Simulation summary

rev-vdW-DF2 gives an ordered monolayer of the aminosilane C15H36N2Si (O-H* + R-SiMe2(NMe2) → O-SiMe2R* + HNMe2, R = 11-aminoundecyl) on fully OH-capped 4H-SiC(0001) surface, one OH per topmost Si (grafting density 3.05 molecules/nm², 1 per simulation cell) (remark: not checked against measurements; on the hexagonally stacked one of this polytype's two terraces) a reaction energy per molecule relative to the uncoated surface and gas-phase molecules (negative = favorable) of -0.97 eV and an area-normalised energy of reaction between the uncoated substrate and the vapour (negative when exothermic) of -3.0 eV/nm².
HSE06 hybrid DFT predicts that a Ga dangling bond (backed by two As and one O) with added F near the interface of Al2O3 on Ga-terminated GaAs(001) (0.5 Å deep in GaAs, measured from interface 2, its cation-terminated (001) bottom face adjoining Al2O3) (remark: one site in one model) has a total spin moment in charge state 0 of 0.00 Bohr magnetons, a length of the shortest bond formed by the F atom, with Ga, charge state 0 of 1.802 Å and an IAO-based partial atomic charge on F at total charge 0 of -0.54 e.
r2SCAN ΔSCF on r2SCAN+rVV10 geometries gives an F atom (bonded to Xe, and to Zr of the surface) of intact adsorbed XeF2 on bare m-ZrO2(-111) surface (0.75 nm⁻² coverage) (remark: its lab check passed, but had no case like this; at best metastable, as a reacted form is lower; less sure, as electrons probably drifted into a level that the hole pulls down) a F 1s binding energy (referenced to the vacuum level of the adsorbate-free surface, calibrated to one measured line) of 690.38 eV.
PBEsol on r2SCAN+rVV10 geometries predicts that a vacuum-separated ZrO2 (001) slab containing 6 cation planes and constructed from the non-centrosymmetric orthorhombic structure (space group Pca2_1) (polarization along the c axis, 1×2 cell, 2 added OH⁻ ions on the positive face and 2 added H⁺ ions on the negative face, 1 La_Zr with 1 H_i in the 53 Å² cell, dopants in the outer cation layer of the negative polar surface) (remark: not checked against measurements) has a solution energy E_sol referenced to h-La2O3, H2O and m-ZrO2 of -1.928 eV per La.
r2SCAN with half a core hole gives an O atom (neighbours Ga at 1.84 Å (which has 4 O), Zn at 1.91 Å (4 O), In at 2.00 Å (5 O)) in InGaZnO4 (amorphous, low density, 4.75 g/cm³) (defect-free, melt-quenched sample 7, broadened by 1 eV, energy scale aligned to the experimental peak of ZnO) (remark: not checked against measurements; a learned potential made the glass) an oxygen K-edge photoabsorption cross section at peak 1 of 3 of 0.85 Mb, an absolute height of the 2nd of 3 peaks in the oxygen K-edge absorption spectrum of 0.96 Mb and a σ_peak (O K-edge XAS, peak 3 of 3) of 0.93 Mb.
r2SCAN+rVV10//rev-vdW-DF2 gives the reaction Si2H6* → SiH3SiH2* + H* on Si-terminated tetragonal MoSi2(112) precovered with 3.6 (Cp) per nm² (1.65 nm² cell) (remark: the same calculation in rev-vdW-DF2 missed its lab check on clean surfaces' barriers; the layer rearranges into a higher form than its reference, and a lower one may exist; the search may have missed a lower arrangement of the layer) an activation energy from the adsorbed reactant of 1.21 eV, a reverse activation barrier from the separately adsorbed products of 1.21 eV and a transition-state level on the energy profile, with the gas-phase reactant as zero of 0.87 eV.
r2SCAN on HSE06 geometries predicts that a Ti dopant on a Si site next to a C dopant on a Si site in β-silicon nitride (charge -3, spin 1/2, about C1 symmetry, nucleus: Si with 4 N at 1.70 to 1.76 Å, 2.95 Å from the atom with the most spin) has an integrated spin magnetization in the atom's Voronoi volume of 0.002 electrons.
HSE06-D3(BJ) on r2SCAN+rVV10 geometries predicts that HfSSe (S/Hf/Se, bottom to top) atop monolayer SnS2, AbC CaB stacking (site letters run upward, cations lowercase and anions uppercase, layers constrained to equal in-plane lattice constants) (remark: not checked against measurements; sensitive to the layer spacing, which this method didn't relax) has a stacking energy relative to AbC AbC of 115.45 meV per unit cell.
rev-vdW-DF2 predicts that CH3CH2OH(a) → CH2CH2OH(a) + H(a) on the Mo(110) surface with a preadsorbed oxygen density of 10.7 atoms/nm² (surface cell area 1.12 nm²) (remark: not checked against measurements; the layer rearranges into a lower form than its reference; the layer has a lower arrangement that the search missed) has a reaction energy at infinite separation of the adsorbed species of 0.03 eV.
DFT (PBEsol) predicts that F-decorated Σ3 (112)[1-10] coherent twin boundary of bcc W (1.36 solutes per nm² of boundary) (remark: the same calculation in r2SCAN missed its lab check) has a solute segregation energy from its most stable site in bulk W to the most favourable segregation site (negative for exothermic segregation) of -1.02 eV.
PBEsol ΔSCF on r2SCAN+rVV10 geometries gives an O atom (bonded to C; one of 6 alike) of intact adsorbed dicobalt hexacarbonyl tert-butylacetylene on clean Cu(111) (0.67 nm⁻² coverage) (remark: not checked against measurements; partly dissociated, with a bond stretched by over 18%) a ΔEB(O 1s) + Φ(adsorbate-free surface), relative to gaseous Co2(CO)6(HC≡CtBu), O bonded to C of -2.94 eV.
rev-vdW-DF2 gives the band of the O-H stretch of weakly hydrogen-bonded OH bonded to Si (the highest in wavenumber of 3 such; 2 modes per cell) at the reacting site after the step Hf-O-H* + ZrCl4 → Hf-O-ZrCl3* + HCl (earlier: HfCl4 binds at O-H and loses Cl as HCl, then H2O replaces the grafted group's Cl with OH, releasing HCl (three times)) on hydroxylated α-cristobalite SiO2(101) (single silanols, 4.9 OH/nm²) (cell area 1.6 nm²) (remark: the product may have lower forms) a ⟨d⟩ of the stretching bonds of 0.977 Å.
r2SCAN+rVV10 gives the reaction Ga-O + HCl → Ga-Cl + H-O of one molecule with one Ga-O bond in glassy Ga2O3 (one bond selected for low ETS, r = 1.84 Å, CN(attacked Ga) = 4 O, CN(leaving O) = 3 Ga, θ(Ga–O–Ga) = 94° and 118° relative to the bond) (remark: this method missed its lab check on reaction energies; a learned potential made the glass; other bonds change too; the search is unsure in glasses with a metal; the molecule splits at another bond first; the attacked bond doesn't fully break) a ΔG_rxn (25 °C, each gas at 1 bar) of 0.07 eV, a ΔG_rxn (400 °C, each gas at 1 bar) of 0.65 eV and a ΔG_rxn (900 °C, each gas at 1 bar) of 1.41 eV.
r2SCAN+rVV10 gives the band of the antisymmetric Hf-O stretch of O bonded to three Hf (mixed with the antisymmetric Hf-O stretch of O bonded to two Hf; skeletal bend at Hf bonded to seven O; one mode per cell) at the reacting site after the step (O)2HfCl2* + H2O → (O)2HfCl(OH)* + HCl (earlier: HfCl4 binds at O-H and loses Cl as HCl, then the grafted group loses Cl as HCl to another O-H) on hydroxylated (-111) surface of monoclinic HfO2 with 2.3 terminal OH/nm² and 2.3 bridging OH/nm² (cell area 1.3 nm²) (remark: not checked against measurements; the product may have lower forms) a per-cell infrared absorption intensity for light polarized normal to the surface of 220 km/mol.
PBEsol on r2SCAN+rVV10 geometries predicts that a freestanding ZrO2 membrane with (-111) faces and 6 cation layers, derived from the monoclinic P21/c polymorph (indium doping in the innermost layers, 2 In in place of Zr plus 1 O vacancy per 44 Å², bare surfaces) (remark: not checked against measurements) has a ΔE_sol per In, C-type In2O3 → m-ZrO2 of 0.996 eV per In and an unsigned change in vacuum-level step relative to the undoped film of 0.12 eV.
BEEF-vdW on rev-vdW-DF2 geometries predicts that an ordered monolayer of the phosphonic acid C2H7O3P (R-PO(OH)2 → RPO3H* + ½ H2, R = ethyl) on clean Rh(111) (grafting density 4.02 molecules/nm², 1 per simulation cell) (remark: not checked against measurements) has a reaction energy per molecule relative to the uncoated surface and gas-phase molecules (negative = favorable) of -1.08 eV and a bare-substrate work function of 5.37 eV.
r2SCAN+rVV10 gives the band of the antisymmetric Ti-O stretch of O bonded to Si and three Ti (2 modes per cell) at the reacting site after the step O-H* + SiMe3(NMe2) → O-SiMe3* + HNMe2 on TiN(111) with one monolayer of O continuing the lattice at the next N sites, every third O carrying H (cell area 0.9 nm²) (remark: an idealized termination; the product may have lower forms) a ⟨d⟩ of the stretching bonds of 2.167 Å and a Cartesian spring constant between the bonded atoms along the internuclear axis of 1.5 eV/Å².
PBEsol on HSE06 geometries predicts that an O vacancy (charge 0; 0.3 Å into the amorphous SiO2 from the interface; nearest its centre are Si at 1.4 Å, Si at 1.5 Å and O at 2.5 Å) in a stack of 4H-SiC(1-100)/SiO2 interface structure (remark: atoms' shifts narrowly missed their lab check; one small model of the interface) has an initial-state Si 2p core-electron binding energy shift (ΔCEBE) induced by the defect on one atom lying 3.4 Å from its centre, the lower in value of 2 classes at that radius of -0.08 eV, an initial-state Si 2p core-level shift (CLS) in binding energy due to the defect for a single atom at 3.4 Å from its centre (higher in value of 2 inequivalent sites there) of 0.05 eV, an initial-state O 1s binding energy shift due to the defect, for a single atom 3.4 Å from the defect centre of 0.04 eV, an initial-state Si 2p binding energy shift due to the defect, for a single atom 3.5 Å from the defect centre of 0.02 eV and an initial-state Si 2p binding energy shift due to the defect, for a single atom 3.6 Å from the defect centre of -0.05 eV.
rev-vdW-DF2 gives the reaction CO* → C* + O* on Si-terminated ZrSi2(021) (axes c < a < b) (remark: not checked against measurements) a reaction energy at infinite separation of the adsorbed species of -1.79 eV.
spin-polarized r2SCAN+rVV10 on geometries relaxed without spin predicts that a shorted capacitor of polar (Pca21) ZrO2 (111) between Cr(111) electrodes (6 cation planes thick, bcc Cr strained to fit the film, abrupt single-domain model, polarization counted from cubic fluorite) (remark: the same calculation in HSE06 missed its lab check; the electrode is strained by up to 6.5%; an electrode reconstructed; sensitive to spin) has an electron barrier height for polarization directed away from the interface of 0.82 eV, a Schottky barrier for electrons ΦBn (P toward the contact) of 1.33 eV, a p-type Schottky barrier with polarisation pointing away from the interface of 3.58 eV and a hole injection barrier at the electrode to which the polarization points of 3.07 eV.
PBEsol ΔSCF on r2SCAN+rVV10 geometries predicts that a Cl atom (in Cl2MoO; bonded to Mo) of reacted MoOCl4 (split into Cl2MoO (on Co and Si), Cl (on Si) and Cl (on Co and Si)) on bare CoSi2(111), ending in a Si-Co-Si trilayer (coverage 0.91 per nm²) (remark: its lab check passed, but had no case like this; other products may be lower) has an EB(Cl 2p3/2) (EF = 0, calibrated to one experimental line) of 197.89 eV.
HSE06 (partly with r2SCAN force constants) + T-matrix predicts that a Si dopant on an Al site in sapphire (alumina) (q = -1) (remark: not checked against measurements; the defect's scattering is probably a little low; a charged defect's resonance can depend on the cell's size) has a lowest resonance frequency of phonon scattering from scattering phase shifts, sharp and broad resonances alike of 5.0 THz.
ωB97X-D3(BJ) gives the gas-phase ligand exchange RhF6 + Al(C2H5)3 → Rh(C2H5)F5 + Al(C2H5)2F (remark: a species has a lower, rearranged form; a species is a high-lying quartet, not what would really form) a ΔrS(298 K, 1 bar) of 46.7 J/(mol K) and a zero-point energy correction to the reaction enthalpy of -3.4 kJ mol⁻¹.
r2SCAN on HSE06 geometries gives a Li dopant on a Ga site next to an In dopant on a Ga site in GaN (gallium nitride) (charge -1, spin 1/2, about Cs symmetry, nucleus: Ga with 4 N at 1.93 to 1.97 Å, 1.94 Å from the atom with the most spin) (remark: the isotropic part lacks core polarization; in a test radical the isotropic part was over 25% off the all-electron value) a Fermi contact term for ⁶⁹Ga of -88.2 MHz and a ⁶⁹Ga anisotropic hyperfine parameter b (A∥ = a + 2b) of -1.01 MHz.
rev-vdW-DF2 predicts that a single In adatom on clean RuAl(110) (remark: the same calculation in r2SCAN+rVV10 missed its lab check on barriers) has a lowest hopping diffusion barrier of 0.317 eV and a surface migration energy by the hopping mechanism, second easiest direction of 0.618 eV.
optB88-vdW//rev-vdW-DF2 predicts that SiCl3 adsorbed on Ni-terminated δ-Ni2Si(100) (axes b < a < c) precovered with 13.4 Si per nm² (1.05 nm² cell) (remark: the same calculation in rev-vdW-DF2 missed its lab check on clean surfaces; the surface itself rearranges) has a formation energy taking HCl(g), SiH4(g) and H2(g) as reference states of -3.63 eV and an adsorption energy relative to that on the clean surface (positive = destabilized) of 0.41 eV.
PBEsol ΔSCF on HSE06 geometries predicts that an In atom (bonded to 4 O at 2.03 to 2.22 Å; 2.9 Å from the defect's centre; 5.7 Å into the amorphous InGaZnO4 from the other interface) at an O vacancy with added Cl (charge +1; 6.4 Å into the amorphous InGaZnO4 from the interface) in a stack of amorphous SiO2 on amorphous InGaZnO4 (model 2) (remark: atoms' shifts narrowly missed their lab check; one small model of the interface; includes a wider rearrangement of the stack) has an In 3d XPS peak shift toward higher binding energy from the average position inside the amorphous InGaZnO4 before the defect is introduced of 0.24 eV, an initial-state contribution to the In 3d core-level shift relative to the mean line position inside defect-free amorphous InGaZnO4 of 0.28 eV and a final-state shift ΔEFS(In 3d) vs. the mean line inside a-InGaZnO4 without the defect of -0.04 eV.
HSE06 hybrid DFT predicts that interstitial hydrogen near the interfaces of a ZrO2/SiO2 bilayer dielectric on Si(001) (amorphous SiO2 at its second interface with ZrO2 (interface 3), 2.7 Å into the SiO2, with 1 O bond(s) at charge +1 and 1 Si bond(s) at charge -1) (remark: one site in one model) has a total spin moment in charge state +1 of 0.00 Bohr magnetons, a length of the shortest bond formed by the H atom, with O, charge state +1 of 0.975 Å and an IAO-based partial atomic charge on H at total charge +1 of 0.40 e.
r2SCAN+rVV10 gives a top Hf atom (originally bonded to 6 F) carrying 3 acnac (the surface has 3 F fewer; acnac = 4-iminopent-2-en-2-olate) on HfF4(100) (1.52 nm² cell) (remark: a state may be metastable) a Hf Bader charge of 2.79 e, a net Bader charge of all ligands of -1.67 e, an outward shift of the Hf atom of 0.69 Å, a minimum bond length of the Hf atom to the surface of 2.08 Å and a remaining back-bond count of the Hf atom to the surface of 3.
optB88-vdW on rev-vdW-DF2 geometries predicts that an ordered monolayer of the phosphonic acid C6H6F9O3P (R-PO(OH)2 → RPO3H* + H*, R = 1H,1H,2H,2H-perfluorohexyl, H* on a surface anion) on clean (001) surface of monoclinic WO3 (grafting density 3.69 molecules/nm², 2 per simulation cell) (remark: this kind of calculation missed its lab check; such changes were mostly too negative; protons moved, so the layer isn't quite the equation's product) has a coating-induced vacuum level shift without band bending of -0.31 eV.
r2SCAN meta-GGA gives a Zn dopant on an Al site next to a Hf dopant on an Al site in AlN (aluminum nitride) (lowest formation energy configuration for each q) (remark: not checked against measurements) a minimum principal component of the elastic dipole tensor for q = 0 (positive = expansive) of 11.2 eV, a P2 (q = 0), elastic dipole tensor eigenvalue with P1 ≤ P2 ≤ P3 (positive for expansion) of 16.5 eV and a maximum eigenvalue of the elastic dipole tensor Pij for q = 0 (positive = expansive) of 17.2 eV.
r2SCAN with HSE06 band edges + a polaron self-interaction correction predicts that an Er dopant on an Y site in YAl3N4 [Cm] (ordered phase of the alloy) has a zero-phonon line (ZPL) for electron capture at q = +1 of 3.22 eV, a Franck–Condon relaxation energy on electron trapping by the +1 charge state of 0.96 eV, an average phonon energy for electron capture in charge state +1 of 53 meV, a classical activation energy for non-radiative electron capture by a centre of charge +1 of 1.34 eV and a FWHM at 300 K of the luminescence from electron capture by a centre of charge +1 of 0.60 eV.